Computed values

| Compound | Symmetry | Case | Functional | Result |
|---|---|---|---|---|
| inverse Heusler Mn2CoGe | - | uniaxial [001] strain of +0.5% | CHGNet 0.3.0 (machine-learned potential) | strain energy per atom 0.004 meV/atom; uniaxial normal stress (compression negative) 0.053 GPa |
| Hf2ZrTiO8 | P2, #3 | uniaxial [001] strain of -0.8% | PBE | strain energy per atom 0.309 meV/atom; uniaxial normal stress (compression negative) -0.796 GPa |
| β-Y2Si2O7 | C2/m | +1.6% uniaxial strain along [001] | PBE | strain energy per atom 1.192 meV/atom; uniaxial normal stress (compression negative) 1.943 GPa |
| GeSiO4 | P-42_1m, #113 | under biaxial strain of -1% in the (001) plane | CHGNet 0.3.0 (machine-learned potential) | strain energy per atom 2.121 meV/atom; direction-averaged in-plane stress σ_ip (positive for tension) -3.982 GPa |
| Zn3S2Se | P3m1 | +1.5% biaxial strain in the (0001) plane | Stillinger-Weber (force field) | strain energy per atom 3.759 meV/atom; direction-averaged in-plane stress σ_ip (positive for tension) 1.943 GPa |
| YScInN3 | I4mm | +4.5% biaxial strain in the (110) plane, other dimensions held | PBE | strain energy per atom 49.77 meV/atom; direction-averaged in-plane stress σ_ip (positive for tension) 11.62 GPa |
| bismuth triiodide | P-3, #147 | under biaxial strain of +1.2% in the (0001) plane | PET-OMAD-S+D3(BJ) (machine-learned potential) | strain energy per atom 0.965 meV/atom; direction-averaged in-plane stress σ_ip (positive for tension) 0.305 GPa |
| ScGeSbTe4 | R3m, #160 | +2% biaxial strain parallel to (0001), zero out-of-plane strain | r2SCAN+rVV10 | strain energy per atom 6.829 meV/atom; direction-averaged in-plane stress σ_ip (positive for tension) 1.781 GPa |